[DFT (r2SCAN)] Ag1 Cu1 In2 Se4 in #121: volume = 26.2 A^3/atom
[mTASK] Al1 La1 Li2 Te4 in #10: direction-averaged hole mass mh (harmonic mean) = 0.483 m_e